First-principles data

Ti3CoPd2Ge3 (Amm2), +1% uniaxial strain along [100] by DFT (PBE) => calculated electronic band gap 0.00 eV
rock-salt TiN (Fm-3m), +1.5% shear strain between [001] and [110] by LDA (VWN) => calculated electronic band gap 0.00 eV [measured: unstrained TiN (rock-salt (B1), Fm-3m): band gap = 0 eV (a metal, no gap)]
trigonal ordered WS1.5Se0.5 (P3m1, trigonal) by r²SCAN+rVV10 => calculated electronic band gap 0.92 eV
rock-salt OV, +1.5% biaxial strain in the (110) plane by DFT (LDA) => calculated electronic band gap 0.00 eV